Crystal; Symmetry; Theory; Result
Ge11Si; P3m1, trigonal; GFN1-xTB (tight binding); elastic stiffness c44 27.67 GPa
Li2BiSbO6; P4/m, tetragonal; PET-OMat-S (machine-learned potential); elastic stiffness c44 44.18 GPa
CdZnS2; P3m1, trigonal; Stillinger-Weber (force field); elastic stiffness c44 30.84 GPa
AgNiSb2; P-3m1, trigonal; PET-OMat-S (machine-learned potential); "elastic stiffness c44 30.77 GPa; Poisson's ratio (Voigt–Reuss–Hill average) 0.343; longitudinal wave velocity of the polycrystalline aggregate 3.824 km s⁻¹; v_t (polycrystal) 1.869 km s⁻¹; Debye characteristic temperature from elastic data 227.0 K"
Sr2NbSnO6; P4/m, tetragonal; MACE-MPA-0 (machine-learned potential); "elastic stiffness c44 67.02 GPa; Poisson's ratio (Voigt–Reuss–Hill average) 0.263; longitudinal wave velocity of the polycrystalline aggregate 6.123 km s⁻¹; v_t (polycrystal) 3.472 km s⁻¹; Debye characteristic temperature from elastic data 479.6 K"
Ga2AlP2Sb; P3m1; PBEsol; "elastic stiffness c44 34.98 GPa; Poisson's ratio (Voigt–Reuss–Hill average) 0.268; empirically estimated Vickers hardness 5.808 GPa; longitudinal wave velocity of the polycrystalline aggregate 5.391 km s⁻¹; v_t (polycrystal) 3.035 km s⁻¹; Debye characteristic temperature from elastic data 352.4 K"
rocksalt scandium monosulfide; -; LDA; "elastic stiffness c44 38.15 GPa; Poisson's ratio (Voigt–Reuss–Hill average) 0.272; longitudinal wave velocity of the polycrystalline aggregate 7.286 km s⁻¹; v_t (polycrystal) 4.078 km s⁻¹; Debye characteristic temperature from elastic data 530.3 K"
SrCaTi2O6; P4/mmm, tetragonal; SevenNet-0 (machine-learned potential); "elastic stiffness c44 91.05 GPa; Poisson's ratio (Voigt–Reuss–Hill average) 0.262; longitudinal wave velocity of the polycrystalline aggregate 8.255 km s⁻¹; v_t (polycrystal) 4.687 km s⁻¹; Debye characteristic temperature from elastic data 677.3 K"
CuZnO2; P3m1; SevenNet-l3i5 (machine-learned potential); "elastic stiffness c44 16.14 GPa; Poisson's ratio (Voigt–Reuss–Hill average) 0.435; longitudinal wave velocity of the polycrystalline aggregate 4.835 km s⁻¹; v_t (polycrystal) 1.642 km s⁻¹; Debye characteristic temperature from elastic data 242.4 K"
MnFe2Co9; P4/mmm, tetragonal; MACE-MPA-0 (machine-learned potential); elastic stiffness c44 110.3 GPa
ScBN2; P4/mmm, tetragonal; LDA; elastic stiffness c44 118.9 GPa
WNb3Mo2C3; P3m1, trigonal; PET-OMat-S (machine-learned potential); "elastic stiffness c44 90.42 GPa; Poisson's ratio (Voigt–Reuss–Hill average) 0.292; longitudinal wave velocity of the polycrystalline aggregate 6.438 km s⁻¹; v_t (polycrystal) 3.487 km s⁻¹; Debye characteristic temperature from elastic data 487.7 K"